First-principles data

## GeSiAs₂Cl₂ (space group C2, No. 5), +2.25% equibiaxial strain in (001)
PBE+D3(BJ) results
energy relative to the unstrained cell: 1.629 meV/atom
mean in-plane stress, positive in tension: 0.405 GPa